{"compound": "wurtzite AlN", "space_group": "P63mc", "system": "W on Al's site", "method": "DD-RSH-CAM", "nearest-neighbour W–N distance, charge state 0 [angstrom]": 1.98, "magnitude of the W displacement from its lattice site for defect charge 0 [angstrom]": 0.20, "nearest-neighbour W–N distance, charge state -1 [angstrom]": 2.05, "magnitude of the W displacement from its lattice site for defect charge -1 [angstrom]": 0.51, "nearest-neighbour W–N distance, charge state -2 [angstrom]": 2.11, "magnitude of the W displacement from its lattice site for defect charge -2 [angstrom]": 0.25}
{"compound": "cubic boron nitride", "system": "W_i", "method": "DD-RSH-CAM", "nearest-neighbour W–N distance, charge state +3 [angstrom]": 1.84, "nearest-neighbour W–N distance, charge state +2 [angstrom]": 1.86, "nearest-neighbour W–B distance, charge state +1 [angstrom]": 1.89, "nearest-neighbour W–B distance, charge state 0 [angstrom]": 1.89, "nearest-neighbour W–B distance, charge state -2 [angstrom]": 1.88}
{"compound": "InN (indium nitride)", "system": "W_In", "method": "DFT-r2SCAN", "nearest-neighbour W–N distance, charge state +3 [angstrom]": 1.89, "magnitude of the W displacement from its lattice site for defect charge +3 [angstrom]": 0.01}
{"compound": "Al3N4Y", "space_group": "Cm, No. 8", "system": "W_Y, ordered alloy", "method": "DD-RSH-CAM", "nearest-neighbour W–N distance, charge state +3 [angstrom]": 1.83, "magnitude of the W displacement from its lattice site for defect charge +3 [angstrom]": 0.03, "nearest-neighbour W–N distance, charge state +2 [angstrom]": 1.88, "magnitude of the W displacement from its lattice site for defect charge +2 [angstrom]": 0.01, "nearest-neighbour W–N distance, charge state +1 [angstrom]": 1.95, "magnitude of the W displacement from its lattice site for defect charge +1 [angstrom]": 0.14}